Simulation summary

Calculations on Rb2LiAlF6 in R-3m with r2SCAN yield a ΔEf of -3.47 eV atom⁻¹.
Calculations on Zr4Sb3 in #220 with r2SCAN yield a ΔEf of -0.79 eV atom⁻¹.
Calculations on LiTcSn4 in #140 with r²SCAN+rVV10 yield a ΔEf of -0.14 eV atom⁻¹.
With r2SCAN, we obtain for Sc2TcAg in P4/mmm a ΔEf of -0.30 eV atom⁻¹.